Calculated properties

[HSE06-D3(BJ)//r2SCAN+rVV10] amorphous SiO2 slab with an areal density of 4.1 OH per nm², etch step (*O)2SiF(OH) + HF(g) + NH3(g) → (*O)2SiF2 + H2O(g) + NH3(g) (HF replacing OH, with NH3 as the proton's relay), initial bond lengths at one Si site: Si–F 1.59 Å, Si–O 1.59, 1.61, 1.63 Å, cell area 1.45 nm² (remark: not checked against measurements; a proton is already shared or passed in the adsorbed state; one patch of a glass that a learned potential made; one site of one small amorphous model; the reference surface relaxed to a lower form; the surface is metastable, as it has a lower form): total binding energy of the two co-adsorbed molecules before reaction (negative if bound) = -1.48 eV
[RPBE//r2SCAN+rVV10] Ge(110) with a monolayer of H (one on each outermost Ge atom), etch step (*Ge)(*GeH)2Ge(OH) + H2O(g) + NH3(g) → (*GeH)2Ge(OH)2 + *GeH + NH3(g) (H2O breaking the Ge-Ge back bond, with NH3 as the proton's relay), cell area 1.36 nm² (remark: not checked against measurements): total binding energy of the two coadsorbed reactants relative to the free molecules and surface (negative if bound) = -0.34 eV, overall reaction energy (isolated reactants to isolated products) = 0.55 eV, E(adsorbed products) − E(separated reactants) = 0.56 eV, desorption energy of the gas-phase product = -0.01 eV
[rev-vdW-DF2//r2SCAN+rVV10] β-Si3N4(0001) surface with 6.0 OH groups and 6.0 NH groups per nm², etch step (*N)2(*NH)Si(OH) + H2O(g) + H2O(g) → (*N)(*NH)Si(OH)2 + *NH + H2O(g) (H2O breaking the Si-N back bond (to *N), with a second H2O as the proton's relay), cell area 1.50 nm² (remark: not checked against measurements; the surface is metastable, as it has a lower form): total binding energy of the two coadsorbed reactants relative to the free molecules and surface (negative if bound) = -1.14 eV, overall reaction energy (isolated reactants to isolated products) = 0.65 eV, reaction energy ΔE at the most favourable site found (isolated reactants to isolated products) = 0.07 eV, E(adsorbed products) − E(separated reactants) = 0.22 eV
[r2SCAN+rVV10] Si2N2O (amorphous, surface groups per nm²: 1.7 NH2, 3.4 OH, 3.4 NH), etch step (*O)SiF3 + HF(g) + HF(g) → *OH + HF(g) + SiF4(g) (HF breaking the last Si-O back bond, with a second HF as the proton's relay; once the site has reacted with 2 HF; the site also has a dative bond to *NH2), the Si atom with initial neighbours F 1.64 Å, F 1.64 Å, F 1.67 Å, N 1.75 Å, O 1.77 Å, cleaving its 1.77 Å bond, 1.18 nm² slab cell (remark: not checked against measurements; a proton is already shared or passed in the adsorbed state; one patch of a glass that a learned potential made; one site of one small amorphous model; other bonds change too; the reference surface relaxed to a lower form; the surface is metastable, as it has a lower form): total binding energy of the two coadsorbed reactants relative to the free molecules and surface (negative if bound) = -1.47 eV
[rev-vdW-DF2//r2SCAN+rVV10] GaAs (110) slab with every top Ga bonded to one OH and every top As to one H, etch step *Ga + *OH + HF(g) + NH3(g) → *Ga-F + H2O(g) + NH3(g) (HF turning OH into H2O, with NH3 as the proton's relay), 1.35 nm² supercell (remark: not checked against measurements; the surface is metastable, as it has a lower form): total binding energy of the two co-adsorbed molecules before reaction (negative if bound) = -1.31 eV, overall reaction energy, separated reactants to separated products = -0.38 eV, reaction energy to the adsorbed products, referenced to the separated reactants, excluding desorption = -1.47 eV, total desorption energy of both gaseous products = 1.09 eV
[r2SCAN+rVV10] fluorinated wurtzite ZnO(0001), with 5.6 bridging F per nm², etch step *ZnF2 + *O + HF(g) + H2O(g) → *ZnF2-F + *O-H + H2O(g), where F is shared with Zn and Zn (HF splitting its H-F bond over ZnF2 and O, with H2O as the proton's relay), 1.08 nm² supercell (remark: not checked against measurements; the polar slab has an unscreened field): total binding energy of the two co-adsorbed molecules before reaction (negative if bound) = -2.18 eV, ΔE_rxn (separated reactants → separated products, most favourable site found) = -1.03 eV
[RPBE//r2SCAN+rVV10] GaN(10-10) terminated by Ga–NH2 and N–H groups (one per surface Ga and N, respectively), reaction N-GaMe2* + NH3 + NH3 → N-GaMe(NH2)* + CH4 + NH3 (co-reactant's ligand exchange; following N-H* + GaMe3 → N-GaMe2* + CH4; the grafted Ga is bonded to one N and one NH2 of the surface), cell area 0.99 nm² (remark: not checked against measurements): coadsorption energy of both molecules in the pre-reaction state, negative when bound = -0.10 eV, overall reaction energy ΔE (isolated reactants → isolated products) = -0.58 eV, ΔE_rxn (separated reactants → separated products, best site found) = -0.70 eV, ΔE_rxn from separated reactants to products still adsorbed on the surface = -0.61 eV, desorption energy of both gaseous products = 0.03 eV
[HSE06-D3(BJ)//r2SCAN+rVV10 with a ωB97M-V cluster correction] (100) surface of Si0.5Ge0.5 in the 2×1 reconstruction with one H at each end of every dimer, etch step (*Ge)2(*SiH)Ge(OH) + H2O(g) + H2O(g) → (*Ge)(*SiH)Ge(OH)2 + *GeH + H2O(g) (H2O breaking the Ge-Ge back bond, with a second H2O as the proton's relay), cell area 1.22 nm² (remark: not checked against measurements; one random arrangement of the alloy): total binding energy of the two coadsorbed reactants relative to the free molecules and surface (negative if bound) = -0.93 eV, overall reaction energy (isolated reactants to isolated products) = 0.38 eV, E(adsorbed products) − E(separated reactants) = -0.09 eV, desorption energy of the gas-phase product = 0.47 eV